{"formula": "GaAs", "case": "Fe(i), charge +2, spin 2, about C3v symmetry, nucleus: As with 4 Ga at 2.43 to 2.46 Å, 4.7 Å from the atom with the most spin, mean of 3 alike", "xc": "DD-PBE0 on HSE06 geometries", "quadrupole coupling eQVzz/h of ⁷⁵As [MHz]": 18.4, "net spin on the atom (in its Voronoi cell) [electrons]": 0.012}